Q: What does DFT (r2SCAN) give for the Ti-B pair (Ti on Cu's site and interstitial B) in Cu (Fm-3m) (108-site supercell, 2.14 Å apart, sharing 4 host neighbours, B beside 5 Cu)?
A: The change in the relaxation volume on pairing is 0.8 Å³, the largest displacement of a host atom is 0.33 Å, the Bader charge of Ti is 1.40 e, the shortest Ti-Cu distance is 2.52 Å, the displacement of Ti off the lattice site is 0.14 Å and the Bader charge of B is -0.45 e.